Computed values

Formula, Symmetry, Case, Theory, Remark, Result
"heterobilayer of SnSSe over ZrS2, stacked AbC AcB, with atomic planes Se, Sn, S from the bottom up in the upper layer", -, "stacking sequence read from the bottom up, capital letters denote anions, lattice-matched by strain", DFT (LDA), not checked against measurements, spacing of the atomic planes bounding the van der Waals gap 2.822 Å; electrostatic potential offset between vacuum plateaus (top minus bottom) -168.8 mV; frequency of the shearing vibration between rigid layers 19.3 cm⁻¹; rigid-layer breathing mode frequency 39.3 cm⁻¹
HfO2, Pca21, "Ti on Hf's site, charge +1, spin 1/2, about C1 symmetry, nucleus: Hf with 7 O at 2.03 to 2.26 Å, 2.26 Å from the atom with the most spin", DD-PBE0 on HSE06 geometries, "a lower, rearranged state exists; the electron may be partly the host's own", Voronoi spin population of the atom -0.004 electrons
"SiHI3 at Ni-terminated Ni2Si(100) (δ phase, b < a < c axis convention) precovered by 2.9 PF3 per nm²", -, in-plane cell area 1.05 nm², rev-vdW-DF2, "this method missed its lab check on clean surfaces; the layer rearranges into a higher form than its reference, and a lower one may exist; an adsorbate has partly split; an adsorbed state may be short-lived; it may split as it lands", "E_ads − E_ads(clean surface), positive if weaker 0.09 eV"
InP, -, "antisite indium on the phosphorus sublattice, charge +3, spin 1/2, about Cs symmetry, nucleus: P with 4 In at 2.56 to 2.60 Å, 3.31 Å from the atom with the most spin, mean of 2 alike", DFT-HSE06, this charge is never the stable one; the isotropic part lacks core polarization, A_iso(³¹P) 113 MHz; ³¹P anisotropic hyperfine coupling constant b (A∥ = a + 2b) 26.2 MHz
reaction 5 MoO2Br2(g) + 18 SiH3N(CH3)2(g) → Mo5Si3(s) + 18 HN(CH3)2(g) + 5 SiBr2(g) + 10 SiO(g) + 18 H2(g), -, -, optB88-vdW//rev-vdW-DF2, "this method missed its lab check, putting depositions too far uphill", reaction energy from total electronic energies 18.23 eV; reaction free energy at 200 °C with each gas at 1 bar 1.13 eV; reaction free energy at 300 °C with each gas at 1 bar -2.41 eV; reaction free energy at 400 °C with each gas at 1 bar -5.92 eV
(CH3)2NNH2(a) → N(CH3)2(a) + NH2(a) on oxygen-precovered molybdenum (110) at 10.7 O nm⁻², -, in-plane cell area 1.12 nm², harmonic transition-state theory on rev-vdW-DF2, "this method missed its lab check on clean surfaces' barriers; the layer rearranges into a higher form than its reference, and a lower one may exist; the layer has a lower arrangement that the search missed", log10 of the rate constant of the forward reaction in s⁻¹ at 200 °C 6.8; log10 of the rate constant of the forward reaction in s⁻¹ at 300 °C 8.0; log10 of the rate constant of the forward reaction in s⁻¹ at 400 °C 8.8
vacant O site near the interface of SiO2 on the (001) surface of Si0.75Ge0.25 strained to Si, -, "5.7 Å into the amorphous SiO2 from interface 1, total charge 0, reaction: Si-Si + NH3 → Si-NH2 + H-Si", r2SCAN+rVV10, one path at one site in one model; an end point may not be fully relaxed; may include a change elsewhere in the stack; not checked against measurements, "E_a,fwd 1.20 eV; E_TS − E_FS 2.21 eV; reaction energy, ΔE -1.01 eV"
Al diffusion along the Σ3(111)[1-10] symmetric tilt GB in fcc Rh, -, -, DFT-r2SCAN, this method missed its lab check, "relative energy of substitutional Al, referenced to the most stable Al state there 0.00 eV; energy of the Al–vacancy complex on Rh sites above the most stable Al configuration there 1.54 eV"